Q: What does r2SCAN give for the Si–vacancy complex (SiIn–VIn) in CuAu-I ordered In₀.₅Ga₀.₅As (ordered alloy, ground-state structure in each charge state) (remark: the spin is unsure; not checked against measurements)?
A: The V_rel (q = 0) is -37.5 Å^3, the strain derivative of the formation energy in charge state 0 under tensile biaxial strain in the (001) plane is 176 meV/%, the lower limit over orientations of the formation energy vs. tensile strain slope, [100] uniaxial stress in the tetragonal setting, charge 0 is 54 meV/% and the max. dE_f/dε over orientations (uniaxial stress ∥ [100], tetragonal cell, tensile ε > 0, q = 0) is 119 meV/%.